HSE06 run on wurtzite GaN (P63mc), Cd on Ga's site next to In on Ga's site, charge 0, spin 1/2, about Cs symmetry, nucleus: Ga with 4 N at 1.94 to 1.95 Å, 4.36 Å from the atom with the most spin, mean of 2 alike finished: CQ(⁶⁹Ga) = 2.50 MHz, EFG asymmetry (Vxx − Vyy)/Vzz = 0.79, site spin magnetisation (Voronoi-cell integration) = 0.000 electrons, l = 0 projected spin population in the atom's PAW sphere = -0.001 electrons, d-orbital spin population in the atom's PAW sphere = 0.001 electrons